Computed values

crystal & space group & system & theory & remark & result \\
\hline
C6H12AgN2O8 & P-1 & - & rVV10 & - & near-Fermi-level density of states (DOS, window half-width ≈ 0.4 eV) 0.097 states/eV per atom; Voigt–Reuss–Hill shear modulus 7.32 GPa; Hill Young's modulus E_H 19.51 GPa; ν_VRH 0.333 \\
Sc5MnPd4 & P4/mmm & spins ferromagnetic & MS0 & - & near-Fermi-level density of states (DOS, window half-width ≈ 0.4 eV) 0.730 states/eV per atom; spin polarisation near the Fermi level -22.30 % \\
Fe-Zn-Al compound Fe2ZnAl & I4/mmm & in the ferromagnetic phase & r2SCAN & - & near-Fermi-level density of states (DOS, window half-width ≈ 0.4 eV) 0.501 states/eV per atom; spin polarisation near the Fermi level -34.45 %; maximum local spin moment 2.705 μB \\
LaYIr2Zn & Pmmn & at 3 GPa & r2SCAN & - & near-Fermi-level density of states (DOS, window half-width ≈ 0.4 eV) 0.520 states/eV per atom \\
Ag-Sn-Bi compound AgSnBi & Fddd & - & SG4 & - & near-Fermi-level density of states (DOS, window half-width ≈ 0.4 eV) 0.414 states/eV per atom \\
Al3B3N5Sb & Cm & - & PBEsol+D3(BJ) & - & near-Fermi-level density of states (DOS, window half-width ≈ 0.4 eV) 0.161 states/eV per atom \\
HfZrVS6 (hafnium zirconium vanadium sulfide) & Cm & in the ferromagnetic phase & LDA & - & near-Fermi-level density of states (DOS, window half-width ≈ 0.4 eV) 0.464 states/eV per atom; spin polarisation near the Fermi level 69.07 %; maximum local spin moment 0.972 μB \\
Ga4Cu4Pd4Ti2ZrHf & I-42m & - & PBEsol & - & near-Fermi-level density of states (DOS, window half-width ≈ 0.4 eV) 0.428 states/eV per atom \\
TiCo2Ge (titanium cobalt germanide) & P4/mmm & - & r²SCAN+rVV10 & doubtful: a missing or small moment may come from starting with too little spin, or none & near-Fermi-level density of states (DOS, window half-width ≈ 0.4 eV) 0.820 states/eV per atom \\
Co2BC & P-6m2 & - & PBEsol & - & near-Fermi-level density of states (DOS, window half-width ≈ 0.4 eV) 0.533 states/eV per atom \\
Zr-Mn-Cu compound Zr2MnCu & Immm & under biaxial strain of +3% in the (001) plane & r2SCAN & - & near-Fermi-level density of states (DOS, window half-width ≈ 0.4 eV) 0.823 states/eV per atom; ΔE vs. the undeformed cell 19.38 meV/atom; mean in-plane normal stress in the tension-positive convention 6.277 GPa \\
Nb-Mo compound Nb3Mo13 & Amm2 & - & mBEEF & - & near-Fermi-level density of states (DOS, window half-width ≈ 0.4 eV) 0.539 states/eV per atom \\
Ag8Al3Ga3 & Pm & Pm order with 58% unlike pairs & r²SCAN+D4+SOC & - & near-Fermi-level density of states (DOS, window half-width ≈ 0.4 eV) 0.273 states/eV per atom \\
Sr6TaO8 (strontium tantalum oxide) & Fm-3m & -3% biaxial strain in (001), no Poisson relaxation & MS-PBEl & - & near-Fermi-level density of states (DOS, window half-width ≈ 0.4 eV) 0.322 states/eV per atom; ΔE vs. the undeformed cell 20.94 meV/atom; mean in-plane normal stress in the tension-positive convention -6.164 GPa \\
Pt-Ni-Co-Al compound Pt2Ni3CoAl6 & Amm2 & - & PBEsol & - & near-Fermi-level density of states (DOS, window half-width ≈ 0.4 eV) 0.469 states/eV per atom; spin polarisation near the Fermi level -1.50 %; maximum local spin moment 0.356 μB \\
RbPdAu3C6N6 & P312 & - & r2SCAN & doubtful: the average over energy may be far from the value at the Fermi level itself, and can even change the other way & near-Fermi-level density of states (DOS, window half-width ≈ 0.4 eV) 0.330 states/eV per atom \\
Sr-Ni-Pd-In compound Sr4Ni3PdIn4 & Pm & under biaxial strain of +2% in the (010) plane & MGGAC & - & near-Fermi-level density of states (DOS, window half-width ≈ 0.4 eV) 0.591 states/eV per atom \\
Sc4AsTeSe3 & P1 & P1 configuration & r2SCAN & - & near-Fermi-level density of states (DOS, window half-width ≈ 0.4 eV) 0.352 states/eV per atom; total-energy difference E − E(ordered Cm) -6.290 meV/atom \\
Ru4Nb4CN3 & Amm2 & - & PBEsol & - & near-Fermi-level density of states (DOS, window half-width ≈ 0.4 eV) 0.668 states/eV per atom; total-energy difference E − E(ordered I4mm) -3.369 meV/atom \\
BiNi2F9 (bismuth nickel fluoride) & P321 & - & optB88-vdW & - & near-Fermi-level density of states (DOS, window half-width ≈ 0.4 eV) 0.259 states/eV per atom; spin polarisation near the Fermi level 45.89 %; maximum local spin moment 0.842 μB \\
NbW3Se5Te3 & P3m1 & +3% uniaxial strain along [0001] & r²SCAN+rVV10 & - & near-Fermi-level density of states (DOS, window half-width ≈ 0.4 eV) 0.256 states/eV per atom; ΔE vs. the undeformed cell 2.556 meV/atom; σ (uniaxial, tension positive) 1.084 GPa \\
NbTaSi2P2 & Pm & - & r2SCAN & - & near-Fermi-level density of states (DOS, window half-width ≈ 0.4 eV) 0.405 states/eV per atom; ν_VRH 0.284; longitudinal wave velocity of the polycrystalline aggregate 5.936 km/s; S-wave velocity of the polycrystalline material 3.262 km/s; θ_D from elastic constants 424.1 K \\
Cr-Pd compound CrPd12 & Im-3 & - & optB86b-vdW & not the ground state & near-Fermi-level density of states (DOS, window half-width ≈ 0.4 eV) 1.450 states/eV per atom; spin polarisation near the Fermi level 21.75 %; maximum local spin moment 1.791 μB \\
Ni3Ag6InSb (nickel silver indium antimonide) & Cm & +1% [010] uniaxial strain & HSE06 & - & near-Fermi-level density of states (DOS, window half-width ≈ 0.4 eV) 0.321 states/eV per atom \\
Fe-Co-Ni compound FeCo4Ni8 & C2/m & at p = 2 GPa & HSE06 & - & near-Fermi-level density of states (DOS, window half-width ≈ 0.4 eV) 0.338 states/eV per atom; spin polarisation near the Fermi level -39.64 %; maximum local spin moment 3.299 μB \\
C12H16Cl2AuN4O2 & P-1 & at p = 4 GPa & r²SCAN+D3(BJ) & doubtful: the average over energy may be far from the value at the Fermi level itself, and can even change the other way & near-Fermi-level density of states (DOS, window half-width ≈ 0.4 eV) 0.072 states/eV per atom \\
La3Ni2S6 (lanthanum nickel sulfide) & I4/mmm & - & vdW-DF3-opt2 & - & near-Fermi-level density of states (DOS, window half-width ≈ 0.4 eV) 0.570 states/eV per atom \\
Pd6Au5Ag & P2/m & - & r2SCAN & doubtful: the average over energy may be far from the value at the Fermi level itself, and can even change the other way & near-Fermi-level density of states (DOS, window half-width ≈ 0.4 eV) 0.742 states/eV per atom \\
PuPd2Si2 & I4/mmm & +2.4% biaxial strain in the (110) plane & PBEsol & - & near-Fermi-level density of states (DOS, window half-width ≈ 0.4 eV) 1.609 states/eV per atom; ΔE vs. the undeformed cell 9.849 meV/atom; mean in-plane normal stress in the tension-positive convention 4.430 GPa \\
AlGa3Sn4Se4 & Pm & on the lattice of AlGa3Sn4Te4 & HSE06 & - & near-Fermi-level density of states (DOS, window half-width ≈ 0.4 eV) 0.110 states/eV per atom \\
Pt4Se7Te & P3m1 & - & LDA & doubtful: it relaxed to a cell whose proportions differ from the given one's by over 8% & near-Fermi-level density of states (DOS, window half-width ≈ 0.4 eV) 0.311 states/eV per atom \\
In-Ru compound In2Ru & P4/mmm & - & r2SCAN & - & near-Fermi-level density of states (DOS, window half-width ≈ 0.4 eV) 0.454 states/eV per atom \\